Computed values

Within r²SCAN with HSE06 band edges, Al on Hf's site in cotunnite HfO2 in Pnma (in the growth that favours it most) is found to have a formation energy (charge -1, Fermi level at VBM) of 4.03 eV. Within r²SCAN+rVV10 with HSE06 band edges, V on As's site in stibioclaudetite (SbAsO3) in P21/c (in the growth that favours it most) is found to have a formation energy (charge +2, Fermi level at VBM) of -1.08 eV and a formation energy (charge +1, Fermi level at VBM) of 0.26 eV. Within r²SCAN with HSE06 band edges, Zr on Sc's site in wolframite-type ScNbO4 in P2/c (in the growth that favours it most) (remark: further charges may be stable) is found to have a formation energy (charge 0, Fermi level at VBM) of 0.65 eV. A chlorine atom occupying an oxygen lattice site (ClO) in rhombohedral RbTmO<sub>2</sub> in R-3m (in the growth environment that most promotes this defect) was studied in r²SCAN with HSE06 band edges (remark: further charges may be stable), where its formation energy (charge +1, Fermi level at VBM) equals -0.73 eV. Within r²SCAN+rVV10 with HSE06 band edges, Nb on Te's site in TeO2 in C2/c (in the growth that favours it most) (remark: further charges may be stable) is found to have a formation energy (charge +1, Fermi level at VBM) of 0.81 eV, a formation energy (charge 0, Fermi level at VBM) of 2.75 eV, a formation energy (charge -1, Fermi level at VBM) of 4.52 eV, a formation energy (charge -2, Fermi level at VBM) of 8.03 eV and a formation energy (charge -3, Fermi level at VBM) of 11.26 eV. La on Ba's site in orthorhombic Ba2SiO4 in Pnma (site 4c at 0.01 0.25 0.19, in the growth that favours it most) was studied in r²SCAN with HSE06 band edges (remark: further charges may be stable), where its formation energy (charge +1, Fermi level at VBM) equals -4.16 eV, its formation energy (charge -1, Fermi level at VBM) equals 7.73 eV, its formation energy (charge -2, Fermi level at VBM) equals 13.71 eV and its formation energy (charge -3, Fermi level at VBM) equals 19.85 eV. A magnesium atom occupying a gallium lattice site (MgGa) in cubic K<sub>2</sub>LiGaF<sub>6</sub> in Fm-3m (in the growth environment that most promotes this defect) was studied in r²SCAN with HSE06 band edges (remark: further charges may be stable), where its formation energy (charge 0, Fermi level at VBM) equals 0.22 eV. Within r²SCAN with HSE06 band edges, barium on the yttrium site (BaY) in orthorhombic barium yttrium oxide in Pnma (Wyckoff 4c, x = 0.07, y = 0.25, z = 0.39, in the chemical potential limit that most favors the defect) is found to have a formation energy (charge +3, Fermi level at VBM) of 2.04 eV, a formation energy (charge 0, Fermi level at VBM) of 1.54 eV and a formation energy (charge -1, Fermi level at VBM) of 2.61 eV. Within r²SCAN with HSE06 band edges, the fluorine self-interstitial (F<sub>i</sub>) in cubic YInF<sub>6</sub> in Fm-3m (in the growth environment that most promotes this defect) is found to have a formation energy (charge +1, Fermi level at VBM) of 0.50 eV. Within r²SCAN with HSE06 band edges, interstitial Sc in orthorhombic LaScO3 in Pnma (in the growth that favours it most) is found to have a formation energy (charge +1, Fermi level at VBM) of 0.80 eV. A chlorine atom occupying an oxygen lattice site (ClO) in monoclinic Ga<sub>4</sub>TiO<sub>8</sub> in C2/m (4i site, fractional coordinates 0.44, 0, 0.08, growth regime where this defect forms most readily) was studied in r²SCAN with HSE06 band edges (remark: further charges may be stable), where its formation energy (charge 0, Fermi level at VBM) equals 0.94 eV. Within r²SCAN with HSE06 band edges, nitrogen on the oxygen site (NO) in K-phase YSiO<sub>2</sub>N in C2/c (8f (0.16, 0.48, 0.7), growth conditions giving the lowest defect formation energy) (remark: By its imaginary polar vibration the perfect crystal would distort at 0 K, and these numbers are for the undistorted form) is found to have a formation energy (charge 0, Fermi level at VBM) of 2.39 eV. Within r²SCAN with HSE06 band edges, an antimony atom occupying a germanium lattice site (SbGe) in orthorhombic silver metagermanate in P2<sub>1</sub>2<sub>1</sub>2<sub>1</sub> (μ<sub>i</sub> fixed by the host's decomposition phases) is found to have a formation energy (charge +1, Fermi level at VBM) of 0.90 eV, a formation energy (charge 0, Fermi level at VBM) of 2.12 eV and a formation energy (charge -1, Fermi level at VBM) of 3.50 eV. Within r²SCAN with HSE06 band edges, a niobium atom occupying a hafnium lattice site (NbHf) in triclinic Y<sub>4</sub>Hf<sub>3</sub>O<sub>12</sub> in P-1 (2i site, fractional coordinates 0.49, 0.99, 0.75, growth regime where this defect forms most readily) is found to have a formation energy (charge +1, Fermi level at VBM) of -3.60 eV, a formation energy (charge 0, Fermi level at VBM) of 0.60 eV, a formation energy (charge -1, Fermi level at VBM) of 5.60 eV, a formation energy (charge -2, Fermi level at VBM) of 10.94 eV and a formation energy (charge -3, Fermi level at VBM) of 16.30 eV. Barium on the antimony site (BaSb) in orthorhombic BaSbO(BO<sub>3</sub>) in Pnma (in the growth environment that most promotes this defect) was studied in r²SCAN with HSE06 band edges, where its formation energy (charge 0, Fermi level at VBM) equals 2.64 eV and its formation energy (charge -1, Fermi level at VBM) equals 3.84 eV. Within r²SCAN with HSE06 band edges, a vanadium atom occupying a terbium lattice site in monoclinic Tb<sub>3</sub>ONSe<sub>2</sub> in C2/m (4i site, fractional coordinates 0.39, 0, 0.06, growth regime where this defect forms most readily) (remark: further charges may be stable) is found to have a formation energy (charge +2, Fermi level at VBM) of -0.61 eV and a formation energy (charge +1, Fermi level at VBM) of 0.65 eV.